Simulation summary

| formula | case | method | remark | zinc-67 isotropic hyperfine constant [MHz] | smallest-magnitude ⁶⁷Zn A-tensor principal component [MHz] | ⁶⁷Zn hyperfine tensor eigenvalue of second-largest magnitude [MHz] | ⁶⁷Zn hyperfine coupling A_zz (largest-magnitude principal value) [MHz] |
|---|---|---|---|---|---|---|---|
| amorphous InGaZnO4 (cooled at 270 K/ps) | Zn atom (neighbours O at 1.86, 2.02, 2.11 and 2.18 Å; H at 1.68 Å; nearest metal Zn at 2.71 Å; 1.68 Å from the defect) at interstitial H (charge 0; as H on metal; nearest metals Zn at 1.7 Å, Zn at 1.7 Å, Zn at 2.6 Å, Zn at 2.7 Å and Zn at 3.0 Å) | r2SCAN | a learned potential made the glass; the isotropic part lacks core polarization; this form is never the stable one in HSE06 | -2.3 | -1.5 | 13.0 | -18.6 |
| amorphous In-Zn oxide (In:Zn = 1:3) | Zn atom (neighbours O at 1.97, 2.01, 2.02 and 2.03 Å; H at 1.74 Å; nearest metal Zn at 2.86 Å; 1.74 Å from the defect) at interstitial H (charge 0; as H on metal; nearest metals Zn at 1.7 Å, Zn at 1.8 Å, Zn at 2.5 Å, Zn at 2.8 Å and Zn at 2.8 Å) | LAK on r²SCAN geometries | a learned potential made the glass; the structure isn't a minimum in HSE06; the isotropic part lacks core polarization; this form is never the stable one in HSE06 | -46.5 | -30.6 | -46.2 | -62.7 |
| a-In–Ga–Zn–O with cation ratio In:Ga:Zn = 1:3:6 | Zn atom (neighbours O at 1.94, 1.96 and 2.05 Å; nearest metal Zn at 2.81 Å; 1.9 Å from the defect) with the most spin in its sphere at an O vacancy holding one H (charge 0; as H on metal; the missing O was bonded to 1 In, 1 Ga and 2 Zn; nearest metals Zn at 1.7 Å, Zn at 1.9 Å, Ga at 2.2 Å, In at 2.3 Å and Zn at 2.8 Å) | r2SCAN | not checked against measurements; a learned potential made the glass; it may ionize in a larger cell; the isotropic part lacks core polarization; this form is never the stable one in HSE06 | 362 | 353 | 354 | 379 |
| a-In–Ga–Zn–O with cation ratio In:Ga:Zn = 2:1:3 | Zn atom (neighbours O at 1.91, 1.98, 2.02 and 2.09 Å; H at 1.83 Å; nearest metal Zn at 2.87 Å; 1.83 Å from the defect) at interstitial H (charge 0; as H on metal; nearest metals Zn at 1.8 Å, Zn at 1.9 Å, Zn at 2.6 Å, Ga at 2.6 Å and Zn at 3.0 Å) | LAK on r²SCAN geometries | a learned potential made the glass; the structure isn't a minimum in HSE06; the isotropic part lacks core polarization; this form is never the stable one in HSE06 | -24.3 | -9.5 | -28.0 | -35.2 |
| a-In–Ga–Zn–O with cation ratio In:Ga:Zn = 5:1:6 | Zn atom (neighbours O at 1.94, 1.95 and 2.06 Å; nearest metal Zn at 2.85 Å; 1.8 Å from the defect) at an O vacancy (charge +1; the missing O was bonded to 1 In, 1 Ga and 2 Zn; nearest metals Ga at 1.7 Å, Zn at 1.8 Å, Zn at 2.0 Å, In at 2.6 Å and Zn at 3.3 Å) | LAK on r²SCAN geometries | not checked against measurements; a learned potential made the glass; the isotropic part lacks core polarization; this form is never the stable one in HSE06 | 102 | 92.0 | 95.0 | 117 |
| Ga-Zn-O in the amorphous phase (Ga:Zn at. ratio 1:5) | Zn atom (neighbours O at 1.91, 1.94, 2.21 and 2.21 Å; nearest metal Zn at 2.81 Å; 2.09 Å from the defect) at an O vacancy (charge +1; the missing O was bonded to 4 Zn; nearest metals Zn at 2.0 Å, Zn at 2.0 Å, Zn at 2.1 Å, Zn at 2.2 Å and Zn at 2.8 Å) | r2SCAN | not checked against measurements; a learned potential made the glass; it may ionize in a larger cell; the isotropic part lacks core polarization; this form is never the stable one in HSE06 | 100 | 93.0 | 98.0 | 108 |
| Ga-Zn-O in the amorphous phase (Ga:Zn at. ratio 2:1) | Zn atom (neighbours O at 2.07, 2.07, 2.09, 2.11 and 2.22 Å; nearest metal Zn at 2.95 Å; 4.59 Å from the defect) at an O vacancy (charge +1; the missing O was bonded to 3 Ga; nearest metals Ga at 1.9 Å, Ga at 2.1 Å, Ga at 2.4 Å, Ga at 2.8 Å and Zn at 3.1 Å) | HSE06 on r²SCAN geometries | not checked against measurements; a learned potential made the glass; the isotropic part lacks core polarization; this form is never the stable one in HSE06 | 14.7 | 14.1 | 14.2 | 15.7 |
| a-In–Ga–Zn–O with cation ratio In:Ga:Zn = 1:1:2 | Zn atom (neighbours O at 1.89, 1.92 and 1.97 Å; nearest metal Zn at 2.69 Å; 2.05 Å from the defect) at an O vacancy holding one H (charge 0; as H on metal; the missing O was bonded to 2 In and 2 Zn; nearest metals In at 1.9 Å, Zn at 2.0 Å, Zn at 2.2 Å, In at 2.7 Å and Zn at 3.5 Å) | LAK on r²SCAN geometries | not checked against measurements; a learned potential made the glass; the isotropic part lacks core polarization; this form is never the stable one in HSE06 | -17.7 | -10.9 | -19.5 | -22.7 |
| amorphous In-Zn oxide (In:Zn = 1:5) | Zn atom (neighbours O at 1.91, 2.00 and 2.03 Å; nearest metal Zn at 2.79 Å; 2.1 Å from the defect) at an O vacancy (charge +1; the missing O was bonded to 4 Zn; nearest metals Zn at 1.8 Å, Zn at 2.1 Å, Zn at 2.3 Å, Zn at 2.6 Å and Zn at 3.6 Å) | LAK on r²SCAN geometries | not checked against measurements; a learned potential made the glass; it may ionize in a larger cell; the isotropic part lacks core polarization; this form is never the stable one in HSE06 | 14.2 | 7.3 | 13.2 | 22.1 |
| Ga-Zn-O in the amorphous phase (Ga:Zn at. ratio 1:2) | Zn atom (neighbours O at 1.91, 1.94, 2.03 and 2.03 Å; nearest metal Zn at 2.95 Å; 5.06 Å from the defect) at an O vacancy holding one H (charge 0; as H on metal; the missing O was bonded to 1 Ga and 2 Zn; nearest metals Zn at 1.4 Å, Zn at 2.0 Å, Ga at 2.6 Å, Ga at 3.2 Å and Zn at 3.5 Å) | HSE06 on r²SCAN geometries | not checked against measurements; a learned potential made the glass; the isotropic part lacks core polarization; this form is never the stable one in HSE06 | 10.4 | 9.4 | 9.9 | 12.0 |
| Ga-Zn-O in the amorphous phase (Ga:Zn at. ratio 1:1) | Zn atom (neighbours O at 1.92, 1.94, 2.08 and 2.30 Å; nearest metal Ga at 2.79 Å; 5.45 Å from the defect) at an O vacancy holding one H (charge 0; as H on metal; the missing O was bonded to 2 Ga and 1 Zn; nearest metals Zn at 1.8 Å, Ga at 1.9 Å, Zn at 2.5 Å, Ga at 2.8 Å and Ga at 3.3 Å) | r2SCAN | not checked against measurements; a learned potential made the glass; the isotropic part lacks core polarization; this form is never the stable one in HSE06 | 11.8 | 3.3 | 13.4 | 18.9 |
| a-In–Ga–Zn–O with cation ratio In:Ga:Zn = 1:2:1 | Zn atom (neighbours O at 1.90, 1.96, 2.07 and 2.34 Å; nearest metal Ga at 3.04 Å; 2.32 Å from the defect) at an O vacancy (charge +1; the missing O was bonded to 1 In, 2 Ga and 1 Zn; nearest metals Ga at 1.8 Å, Zn at 2.3 Å, Ga at 2.4 Å, In at 2.5 Å and Ga at 3.6 Å) | HSE06 on r²SCAN geometries | not checked against measurements; a learned potential made the glass; the isotropic part lacks core polarization; this form is never the stable one in HSE06 | 25.8 | 23.3 | 23.7 | 30.3 |
| amorphous In-Ga-Zn oxide (In:Ga:Zn = 3:1:2) | Zn atom (neighbours O at 1.85, 1.88 and 1.93 Å; nearest metal Ga at 2.78 Å; 2.17 Å from the defect) at an O vacancy (charge +1; the missing O was bonded to 1 In and 2 Zn; nearest metals In at 2.0 Å, Zn at 2.1 Å, Zn at 2.2 Å, In at 3.3 Å and Ga at 3.5 Å) | HSE06 on r²SCAN geometries | not checked against measurements; a learned potential made the glass; the isotropic part lacks core polarization; this form is never the stable one in HSE06 | 13.6 | 9.8 | 11.5 | 19.6 |
| amorphous In-Ga-Zn oxide (In:Ga:Zn = 1:1:4) | Zn atom (neighbours O at 1.94, 1.95 and 2.06 Å; nearest metal Zn at 2.71 Å; 1.71 Å from the defect) at an O vacancy (charge +1; the missing O was bonded to 1 In and 2 Zn; nearest metals Zn at 1.6 Å, Zn at 1.7 Å, Zn at 2.7 Å, In at 3.0 Å and In at 3.1 Å) | HSE06 on r²SCAN geometries | not checked against measurements; a learned potential made the glass; it may ionize in a larger cell; the isotropic part lacks core polarization; this form is never the stable one in HSE06 | 246 | 234 | 239 | 265 |
| a-In–Ga–Zn–O with cation ratio In:Ga:Zn = 5:1:3 | Zn atom (neighbours O at 1.92, 1.93 and 1.94 Å; nearest metal Zn at 2.89 Å; 2.0 Å from the defect) at an O vacancy (charge +1; the missing O was bonded to 2 In and 2 Zn; nearest metals Zn at 2.0 Å, Zn at 2.0 Å, In at 2.5 Å, In at 2.7 Å and Zn at 2.8 Å) | HSE06 on r²SCAN geometries | not checked against measurements; a learned potential made the glass; it may ionize in a larger cell; the isotropic part lacks core polarization; this form is never the stable one in HSE06 | 91.0 | 83.0 | 86.0 | 103 |
| amorphous In-Zn oxide (In:Zn = 1:1) | Zn atom (neighbours O at 1.96, 1.98, 1.98 and 2.04 Å; H at 1.71 Å; nearest metal Zn at 2.71 Å; 1.71 Å from the defect) at interstitial H (charge 0; as H on metal; nearest metals Zn at 1.7 Å, In at 2.1 Å, Zn at 2.4 Å, Zn at 2.9 Å and In at 3.0 Å) | HSE06 on r²SCAN geometries | a learned potential made the glass; the structure isn't a minimum in HSE06; the isotropic part lacks core polarization; this form is never the stable one in HSE06 | -58.4 | -40.9 | -59.8 | -74.4 |
| a-In–Ga–Zn–O with cation ratio In:Ga:Zn = 2:1:2 | Zn atom (neighbours O at 1.93, 1.94 and 2.12 Å; nearest metal In at 2.98 Å; 1.89 Å from the defect) at an O vacancy (charge +1; the missing O was bonded to 2 In, 1 Ga and 1 Zn; nearest metals Ga at 1.8 Å, Zn at 1.9 Å, In at 2.7 Å, In at 2.8 Å and Zn at 3.3 Å) | LAK on r²SCAN geometries | not checked against measurements; a learned potential made the glass; the isotropic part lacks core polarization; this form is never the stable one in HSE06 | 215 | 206 | 207 | 232 |
| amorphous Ga-Zn oxide (Ga:Zn = 5:1) | Zn atom (neighbours O at 1.89, 1.92 and 1.97 Å; nearest metal Ga at 2.91 Å; 2.0 Å from the defect) at an O vacancy holding one H (charge 0; as H on metal; the missing O was bonded to 2 Ga and 1 Zn; nearest metals Ga at 1.8 Å, Zn at 2.0 Å, Ga at 2.2 Å, Ga at 2.6 Å and Ga at 2.8 Å) | LAK on r²SCAN geometries | not checked against measurements; a learned potential made the glass; the isotropic part lacks core polarization; this form is never the stable one in HSE06 | 131 | 122 | 123 | 147 |